Crystal & Space group & Functional & Result \\
\hline
SrMgPdSn$_2$ intermetallic & No. 129 & r2SCAN & Fermi-level DOS projected onto Sr 4d orbitals (per eV per Sr atom) 0.30; Fermi-level DOS projected onto Pd 4d orbitals (per eV per Pd atom) 0.26; Fermi-level DOS projected onto Sn 5s orbitals (per eV per Sn atom) 0.067; Fermi-level DOS projected onto Sn 5p orbitals (per eV per Sn atom) 0.55 \\
Sc$_2$ZnAl$_2$ intermetallic & No. 127 & r2SCAN & Fermi-level DOS projected onto Sc 3d orbitals (per eV per Sc atom) 0.63; Fermi-level DOS projected onto Zn 3d orbitals (per eV per Zn atom) 0.010; Fermi-level DOS projected onto Al 3p orbitals (per eV per Al atom) 0.19 \\
Sc$_3$ZrFe intermetallic & No. 62 & r2SCAN & Fermi-level DOS projected onto Sc 3d orbitals (per eV per Sc atom) 0.64; Fermi-level DOS projected onto Zr 4d orbitals (per eV per Zr atom) 0.97; Fermi-level DOS projected onto Fe 3d orbitals (per eV per Fe atom) 0.37 \\
CaLa$_2$NiPt$_8$ intermetallic & No. 166 & r2SCAN & Fermi-level DOS projected onto Ca 3d orbitals (per eV per Ca atom) 0.17; Fermi-level DOS projected onto La 5d orbitals (per eV per La atom) 0.28; Fermi-level DOS projected onto La 4f orbitals (per eV per La atom) 0.039; Fermi-level DOS projected onto Ni 3d orbitals (per eV per Ni atom) 0.76; Fermi-level DOS projected onto Pt 5d orbitals (per eV per Pt atom) 0.47 \\
YSc4Ru5 & P4/mmm & r2SCAN & Fermi-level DOS projected onto Y 4d orbitals (per eV per Y atom) 0.44; Fermi-level DOS projected onto Sc 3d orbitals (per eV per Sc atom) 0.40; Fermi-level DOS projected onto Ru 4d orbitals (per eV per Ru atom) 0.87 \\
MnPd$_5$Sn intermetallic & No. 123 & r2SCAN & Fermi-level DOS projected onto Mn 3d orbitals (per eV per Mn atom) 0.22; Fermi-level DOS projected onto Pd 4d orbitals (per eV per Pd atom) 0.31; Fermi-level DOS projected onto Sn 5s orbitals (per eV per Sn atom) 0.081; Fermi-level DOS projected onto Sn 5p orbitals (per eV per Sn atom) 0.39 \\
Sr$_2$AgAu$_3$Sn$_4$ intermetallic & No. 115 & r2SCAN & Fermi-level DOS projected onto Sr 4d orbitals (per eV per Sr atom) 0.31; Fermi-level DOS projected onto Ag 4d orbitals (per eV per Ag atom) 0.073; Fermi-level DOS projected onto Au 5d orbitals (per eV per Au atom) 0.095; Fermi-level DOS projected onto Sn 5s orbitals (per eV per Sn atom) 0.065; Fermi-level DOS projected onto Sn 5p orbitals (per eV per Sn atom) 0.48 \\
MgRhGa$_4$ intermetallic & No. 51 & r2SCAN & Fermi-level DOS projected onto Rh 4d orbitals (per eV per Rh atom) 0.23; Fermi-level DOS projected onto Ga 4s orbitals (per eV per Ga atom) 0.039; Fermi-level DOS projected onto Ga 4p orbitals (per eV per Ga atom) 0.19 \\
lanthanum manganese palladium germanide La$_2$MnPd$_3$Ge$_4$ & No. 115 & r2SCAN & Fermi-level DOS projected onto La 5d orbitals (per eV per La atom) 0.49; Fermi-level DOS projected onto La 4f orbitals (per eV per La atom) 0.084; Fermi-level DOS projected onto Mn 3d orbitals (per eV per Mn atom) 0.42; Fermi-level DOS projected onto Pd 4d orbitals (per eV per Pd atom) 0.24; Fermi-level DOS projected onto Ge 4s orbitals (per eV per Ge atom) 0.047; Fermi-level DOS projected onto Ge 4p orbitals (per eV per Ge atom) 0.36 \\
Ni$_2$UB$_2$C & No. 139 & r2SCAN & Fermi-level DOS projected onto U 6d orbitals (per eV per U atom) 0.50; Fermi-level DOS projected onto U 5f orbitals (per eV per U atom) 1.62; Fermi-level DOS projected onto Ni 3d orbitals (per eV per Ni atom) 0.98; Fermi-level DOS projected onto B 2p orbitals (per eV per B atom) 0.22; Fermi-level DOS projected onto C 2p orbitals (per eV per C atom) 0.066 \\
titanium niobium gallium nitride TiNbGaN & No. 187 & r2SCAN & Fermi-level DOS projected onto Ti 3d orbitals (per eV per Ti atom) 1.04; Fermi-level DOS projected onto Nb 4d orbitals (per eV per Nb atom) 0.89; Fermi-level DOS projected onto Ga 4s orbitals (per eV per Ga atom) 0.036; Fermi-level DOS projected onto Ga 4p orbitals (per eV per Ga atom) 0.15; Fermi-level DOS projected onto N 2p orbitals (per eV per N atom) 0.099 \\
MgTiNb intermetallic & No. 129 & r2SCAN & Fermi-level DOS projected onto Ti 3d orbitals (per eV per Ti atom) 1.11; Fermi-level DOS projected onto Nb 4d orbitals (per eV per Nb atom) 0.74 \\
Sc$_2$TaRu$_3$ intermetallic & No. 65 & r2SCAN & Fermi-level DOS projected onto Sc 3d orbitals (per eV per Sc atom) 0.19; Fermi-level DOS projected onto Ta 5d orbitals (per eV per Ta atom) 0.19; Fermi-level DOS projected onto Ru 4d orbitals (per eV per Ru atom) 0.18 \\
Sr$_4$PdPt intermetallic & No. 141 & r2SCAN & Fermi-level DOS projected onto Sr 4d orbitals (per eV per Sr atom) 0.13; Fermi-level DOS projected onto Pd 4d orbitals (per eV per Pd atom) 0.017; Fermi-level DOS projected onto Pt 5d orbitals (per eV per Pt atom) 0.022 \\
ordered ScSe$_{0.5}$S$_{0.5}$ & No. 160 & r2SCAN & Fermi-level DOS projected onto Sc 3d orbitals (per eV per Sc atom) 0.24; Fermi-level DOS projected onto Se 4p orbitals (per eV per Se atom) 0.014; Fermi-level DOS projected onto S 3p orbitals (per eV per S atom) 0.010 \\
TiVPd intermetallic & No. 129 & r2SCAN & Fermi-level DOS projected onto Ti 3d orbitals (per eV per Ti atom) 0.95; Fermi-level DOS projected onto V 3d orbitals (per eV per V atom) 0.92; Fermi-level DOS projected onto Pd 4d orbitals (per eV per Pd atom) 0.19 \\
Ta2Fe5GaB2 & P4/mbm & r2SCAN & Fermi-level DOS projected onto Ta 5d orbitals (per eV per Ta atom) 0.28; Fermi-level DOS projected onto Fe 3d orbitals (per eV per Fe atom) 0.69; Fermi-level DOS projected onto Ga 4s orbitals (per eV per Ga atom) 0.007; Fermi-level DOS projected onto Ga 4p orbitals (per eV per Ga atom) 0.064; Fermi-level DOS projected onto B 2p orbitals (per eV per B atom) 0.073 \\
VNaSe$_2$F$_2$ & No. 4 & r2SCAN & Fermi-level DOS projected onto V 3d orbitals (per eV per V atom) 1.61; Fermi-level DOS projected onto Se 4p orbitals (per eV per Se atom) 0.18; Fermi-level DOS projected onto F 2p orbitals (per eV per F atom) 0.13 \\
Ni2Rh9Cu & P4/mmm & r2SCAN & Fermi-level DOS projected onto Ni 3d orbitals (per eV per Ni atom) 0.63; Fermi-level DOS projected onto Rh 4d orbitals (per eV per Rh atom) 1.00; Fermi-level DOS projected onto Cu 3d orbitals (per eV per Cu atom) 0.33 \\
Pd3S8 & R-3 & r2SCAN & Fermi-level DOS projected onto Pd 4d orbitals (per eV per Pd atom) 0.51; Fermi-level DOS projected onto S 3p orbitals (per eV per S atom) 0.31 \\
ordered Cu$_2$In$_{0.5}$Al$_{0.5}$ & No. 216 & r2SCAN & Fermi-level DOS projected onto Cu 3d orbitals (per eV per Cu atom) 0.086; Fermi-level DOS projected onto In 5s orbitals (per eV per In atom) 0.044; Fermi-level DOS projected onto In 5p orbitals (per eV per In atom) 0.30; Fermi-level DOS projected onto Al 3p orbitals (per eV per Al atom) 0.28 \\
barium silver selenide BaAg$_6$Se$_4$ & No. 139 & r2SCAN & Fermi-level DOS projected onto Ag 4d orbitals (per eV per Ag atom) 0.005; Fermi-level DOS projected onto Ba 5d orbitals (per eV per Ba atom) 0.001; Fermi-level DOS projected onto Se 4p orbitals (per eV per Se atom) 0.020 \\
Tl3AmSe3 & P21/m & r²SCAN+rVV10 & Fermi-level DOS projected onto Tl 6s orbitals (per eV per Tl atom) 0.007; Fermi-level DOS projected onto Tl 6p orbitals (per eV per Tl atom) 0.028; Fermi-level DOS projected onto Am 6d orbitals (per eV per Am atom) 0.049; Fermi-level DOS projected onto Am 5f orbitals (per eV per Am atom) 1.85; Fermi-level DOS projected onto Se 4p orbitals (per eV per Se atom) 0.21 \\
nickel cobalt manganese sulfide NiCoMnS$_3$ & No. 11 & r²SCAN+rVV10 & Fermi-level DOS projected onto Ni 3d orbitals (per eV per Ni atom) 0.47; Fermi-level DOS projected onto Co 3d orbitals (per eV per Co atom) 0.47; Fermi-level DOS projected onto Mn 3d orbitals (per eV per Mn atom) 0.11; Fermi-level DOS projected onto S 3p orbitals (per eV per S atom) 0.18 \\
SrMgZn$_{17}$ intermetallic & No. 160 & r2SCAN & Fermi-level DOS projected onto Sr 4d orbitals (per eV per Sr atom) 0.79; Fermi-level DOS projected onto Zn 3d orbitals (per eV per Zn atom) 0.007 \\
MnCu$_5$ intermetallic & No. 12 & r2SCAN & Fermi-level DOS projected onto Mn 3d orbitals (per eV per Mn atom) 0.51; Fermi-level DOS projected onto Cu 3d orbitals (per eV per Cu atom) 0.093 \\
Zr3Rh4Sn & Pm & r2SCAN & Fermi-level DOS projected onto Zr 4d orbitals (per eV per Zr atom) 0.65; Fermi-level DOS projected onto Rh 4d orbitals (per eV per Rh atom) 0.29; Fermi-level DOS projected onto Sn 5s orbitals (per eV per Sn atom) 0.033; Fermi-level DOS projected onto Sn 5p orbitals (per eV per Sn atom) 0.29 \\
Mg$_4$IrCu intermetallic & No. 97 & r2SCAN & Fermi-level DOS projected onto Ir 5d orbitals (per eV per Ir atom) 0.23; Fermi-level DOS projected onto Cu 3d orbitals (per eV per Cu atom) 0.020 \\
SrPtZn2 & Pnma & r2SCAN & Fermi-level DOS projected onto Sr 4d orbitals (per eV per Sr atom) 0.46; Fermi-level DOS projected onto Pt 5d orbitals (per eV per Pt atom) 0.13; Fermi-level DOS projected onto Zn 3d orbitals (per eV per Zn atom) 0.007 \\
barium platinum zinc arsenide Ba$_2$Pt$_6$ZnAs & No. 12 & r2SCAN & Fermi-level DOS projected onto Ba 5d orbitals (per eV per Ba atom) 0.15; Fermi-level DOS projected onto Pt 5d orbitals (per eV per Pt atom) 0.30; Fermi-level DOS projected onto Zn 3d orbitals (per eV per Zn atom) 0.020; Fermi-level DOS projected onto As 4s orbitals (per eV per As atom) 0.048; Fermi-level DOS projected onto As 4p orbitals (per eV per As atom) 0.38 \\
MgRh4Ir & C2/m & r2SCAN & Fermi-level DOS projected onto Rh 4d orbitals (per eV per Rh atom) 1.59; Fermi-level DOS projected onto Ir 5d orbitals (per eV per Ir atom) 1.05 \\
ordered Ba$_{0.75}$Ca$_{0.25}$Pd$_2$ & No. 160 & r2SCAN & Fermi-level DOS projected onto Ba 5d orbitals (per eV per Ba atom) 0.32; Fermi-level DOS projected onto Ca 3d orbitals (per eV per Ca atom) 0.11; Fermi-level DOS projected onto Pd 4d orbitals (per eV per Pd atom) 0.14 \\